A Si vacancy defect in 3C-SiC [F-43m] (μ_tot(q = 0) = 2 μB, μ_tot(q = -1) = 3 μB, q = 0 in a metastable atomic configuration) was studied in DD-r2SCAN (remark: may be a broken-symmetry spin state), where its (0/-) acceptor level above the valence band equals 1.53 eV and its (0/-) acceptor level below the conduction band equals 1.07 eV.
Within G0W0@r2SCAN + r2SCAN relaxation energies, interstitial N in monoclinic HfO2 [P21/c] (remark: a lower state may be missing; a charge may not be stable; the host's gap may be too narrow; not converged with the cell's size; not checked against measurements) is found to have a (0/-) acceptor level above the valence band of 2.61 eV.
A Ti interstitial in rhombohedral YOF [R-3m] was studied in DD-RSH-CAM (remark: a lower state may be missing; less sure for a partly filled d or f shell; the host's gap may be too wide; this method missed its lab check), where its (+/0) donor level above the valence band equals 7.17 eV and its (+/0) donor level below the conduction band equals 1.36 eV.
Within r2SCAN with HSE06 band edges + a hydrogenic model with r2SCAN's band mass, interstitial Mg in tetragonal BaTiO3 [P4mm] (remark: the perfect host is probably unstable at 0 K; a lower state may be missing; the host's gap is unsure) is found to have a (2+/+) double donor level above the valence band of 3.30 eV, a (2+/+) double donor level below the conduction band of 0.00 eV, a (+/0) donor level above the valence band of 3.31 eV and a (+/0) donor level below the conduction band of 0.00 eV.
Within r2SCAN+rVV10, vanadium on Mo's site beside a vacancy of Se in free-standing monolayer 2H-MoSe2 (remark: such values missed their lab check) is found to have a (-/2-) double acceptor level above the valence band of 2.10 eV, a (-/2-) double acceptor level below the conduction band of -0.53 eV and a (-1/-2) charge transition level relative to the vacuum level of -3.48 eV.
A W interstitial in B4C [Cm] was studied in G0W0@r2SCAN + r2SCAN relaxation energies (remark: a lower state may be missing; spin-orbit coupling matters here, and is left out; less sure for a partly filled d or f shell; a charge may not be stable; the host's gap may be too narrow; not converged with the cell's size; not checked against measurements), where its (2+/+) double donor level above the valence band equals 1.59 eV, its (+/0) donor level above the valence band equals 1.70 eV and its (2-/3-) triple acceptor level above the valence band equals 3.88 eV.
A Ni substitutional in C [Fd-3m] was studied in r2SCAN with HSE06 band edges (remark: less sure for a partly filled d or f shell; the host's gap may be too narrow; this method missed its lab check), where its (+/0) donor level above the valence band equals 1.78 eV, its (+/0) donor level below the conduction band equals 3.52 eV, its (0/-) acceptor level above the valence band equals 2.72 eV, its (0/-) acceptor level below the conduction band equals 2.58 eV, its (-/2-) double acceptor level above the valence band equals 4.86 eV and its (-/2-) double acceptor level below the conduction band equals 0.44 eV. In the lab, C (diamond, Fd-3m) shows a defect level above the valence band of 3 eV (for Ni, substitutional Ni, 0/- transition (acceptor), photo-EPR).
Within r2SCAN+rVV10, Sb on In's site in free-standing monolayer InSe (remark: such values missed their lab check) is found to have a (2+/+) double donor level above the valence band of 0.07 eV, a (2+/+) double donor level below the conduction band of 2.01 eV, a (+2/+1) charge transition level relative to the vacuum level of -6.20 eV, a (+/0) donor level above the valence band of 0.67 eV, a (+/0) donor level below the conduction band of 1.40 eV and a (+1/0) charge transition level relative to the vacuum level of -5.60 eV.
Within G0W0@r2SCAN + r2SCAN relaxation energies, a N interstitial in ceria (CeO2) (remark: a lower state may be missing; r2SCAN misplaces the host's 4f levels; the host's gap may be too narrow; a doubtful quasiparticle; not converged with the cell's size; not checked against measurements) is found to have a (+/-) transition level above the valence band of 2.43 eV.
an added Y atom in organosilicate glass (SiCOH), methyl-to-silicon ratio 2:3 (ensemble mean over amorphous models, lowest-energy site in each) was studied in DFT (r2SCAN) (remark: not checked against measurements; the glass is a bond-switching model), where its (2+/+) double donor level above the valence band equals 1.61 eV and its (+/0) donor level above the valence band equals 4.82 eV.
amorphous gallium zinc oxide (1:1 Ga:Zn) with one O replaced by N (O site originally coordinated by Ga (1.91 Å) and three Zn (1.98, 2.00 and 2.02 Å)) was studied in DFT (r2SCAN) (remark: a learned potential made the glass; not checked against measurements, and a related check on crystals missed; one site in one model), where its (+/-) transition level above the valence band equals 0.64 eV.
interstitial O in a-InGaZnO4 cooled at a rate of 270 K ps⁻¹ (at a site where it rests at charge 0 as a peroxide ion, with O bonded to Ga at 1.98 Å, Ga at 2.12 Å, and O bonded to In at 2.09 Å, In at 2.22 Å) was studied in DFT (r2SCAN) (remark: a learned potential made the glass; not checked against measurements, and a related check on crystals missed; one site in one model), where its (0/2-) transition level above the valence band equals 0.15 eV.
Within r2SCAN+rVV10 with HSE06 band edges, a Pt interstitial in h-BN [P63/mmc] (remark: a lower state may be missing; spin-orbit coupling matters here, and is left out; less sure for a partly filled d or f shell; the host's gap may be too narrow) is found to have a (+/0) donor level above the valence band of 1.28 eV, a (+/0) donor level below the conduction band of 4.23 eV, a (0/2-) transition level above the valence band of 4.39 eV and a (0/2-) transition level below the conduction band of 1.13 eV.
P substituting for Si in alpha-Si3N4 (6c Wyckoff site, 4 N neighbors, mean distance 1.73 Å) was studied in r2SCAN with HSE06 band edges (remark: the host's gap may be too narrow; this method missed its lab check), where its (+/-) transition level above the valence band equals 4.34 eV and its (+/-) transition level below the conduction band equals 1.79 eV.
Ge on Ga's site in alpha-Ga2O3 [R-3c] was studied in r2SCAN with HSE06 band edges + a hydrogenic model with r2SCAN's band mass (remark: the host's gap may be too narrow; this method missed its lab check), where its (+/0) donor level above the valence band equals 4.62 eV and its (+/0) donor level below the conduction band equals 0.02 eV. In the lab, Ga2O3 (β, C2/m) shows a defect level below the conduction band of 30 meV (for Ge, donor, Ga site, temperature-dependent Hall effect) and a defect level below the conduction band of 30 meV, or 0.03 eV (for Ge, shallow donor, temperature-dependent Hall effect).
an excess Li atom in non-crystalline Si4O5N2 (ensemble mean over amorphous models, lowest-energy site in each) was studied in r2SCAN+rVV10 on r2SCAN geometries (remark: not checked against measurements; a learned potential made the glass; charge or spin leaves the guest in some cells), where its (+/0) donor level above the valence band equals 2.63 eV.
Au substituting for Si in ordered Ge0.25Si0.75 [P-4m2] (ordered alloy, Wyckoff position 2g with 2 Si and 2 Ge neighbors at an average distance of 2.38 Å) was studied in hybrid DFT (HSE06) (remark: spin-orbit coupling matters here, and is left out; less sure for a partly filled d or f shell; this method missed its lab check), where its (+/0) donor level above the valence band equals 0.21 eV, its (+/0) donor level below the conduction band equals 0.72 eV, its (0/-) acceptor level above the valence band equals 0.58 eV and its (0/-) acceptor level below the conduction band equals 0.35 eV.
Within DD-RSH-CAM, Sb substituting for Te in alpha-TeO2 [P41212] (remark: the host's gap may be too wide; this method missed its lab check) is found to have a (+/-) transition level above the valence band of 1.52 eV and a (+/-) transition level below the conduction band of 3.41 eV.
Within DFT (r2SCAN), an interstitial Mg atom in sp²-bonded a-BN (ensemble mean over amorphous models, lowest-energy site in each) (remark: not checked against measurements; the glass is a bond-switching model; a charge between them is left out, as it didn't stay on the guest) is found to have a (2+/0) transition level above the valence band of 0.49 eV.
W substituting for Cd in wurtzite CdSe [P63mc] was studied in hybrid DFT (HSE06) (remark: spin-orbit coupling matters here, and is left out; less sure for a partly filled d or f shell), where its (2+/+) double donor level above the valence band equals 1.30 eV and its (2+/+) double donor level below the conduction band equals 0.29 eV.
Within HSE06 + a hydrogenic model with r2SCAN's band mass, Hf substituting for In in InSb (remark: an unsure finite-size correction; spin-orbit coupling matters here, and is left out; less sure for a partly filled d or f shell; this method missed its lab check) is found to have a (+/0) donor level above the valence band of 0.36 eV and a (+/0) donor level below the conduction band of 0.00 eV.
Within HISS, Zn substituting for Ga in GaN (total magnetic moment 1 μB for q = 0 and 0 μB for q = -1) (remark: this method missed its lab check) is found to have a (0/-) acceptor level above the valence band of 0.65 eV and a (0/-) acceptor level below the conduction band of 3.41 eV. Experimentally, GaN (P63mc) has a defect level above the valence band of 0.48 eV (for Zn, acceptor, one of five Zn levels). Experimentally, GaN (wurtzite, P63mc) has a defect level above the valence band of 0.34 eV (for Zn, acceptor, Ga site).
A Cu interstitial in GaP was studied in r2SCAN with HSE06 band edges (remark: a lower state may be missing; less sure for a partly filled d or f shell; may be too deep; only probably shallow), where its (+/0) donor level above the valence band equals 2.11 eV and its (+/0) donor level below the conduction band equals 0.15 eV.
Within HSE06 + a hydrogenic model with r2SCAN's band mass, an Al interstitial in hexagonal MoSi2 (remark: an unsure finite-size correction; a lower state may be missing; the guest may have taken a host atom's site; this method missed its lab check) is found to have a (+/0) donor level above the valence band of 0.54 eV and a (+/0) donor level below the conduction band of 0.00 eV.